DFT results

[HISS] substitutional N on an O site near the amorphous Al2O3/amorphous InGaZnO4 interface, 6.6 Å from interface 2 on the amorphous InGaZnO4 side (remark: one site in one model; shallow levels aren't counted; includes a wider rearrangement of the stack; a more oxidized form may be more stable): energetically favored charge state with the Fermi level at the top of the valence band of amorphous InGaZnO4 = 5 e, charge state of lowest formation energy at the conduction band minimum of amorphous InGaZnO4 = -1 e
[TASK] missing O atom with H added, near the boundary of amorphous SiO2 on amorphous InGaZnO4, 5.6 Å from interface 2 on the amorphous SiO2 side (remark: one site in one model; shallow levels aren't counted; the passivant doesn't stay bonded at the defect): energetically favored charge state with the Fermi level at the top of the valence band of amorphous InGaZnO4 = 3 e, charge state of lowest formation energy at the conduction band minimum of amorphous InGaZnO4 = 1 e
[r2SCAN] near-interface Ga vacancy in an a-HfO2/a-InGaZnO4 stack, 1.0 Å from interface 1 on the amorphous InGaZnO4 side (remark: one site in one model; shallow levels aren't counted; includes a wider rearrangement of the stack; a broken-symmetry spin state): energetically favored charge state with the Fermi level at the top of the valence band of amorphous InGaZnO4 = 4 e, charge state of lowest formation energy at the conduction band minimum of amorphous InGaZnO4 = -1 e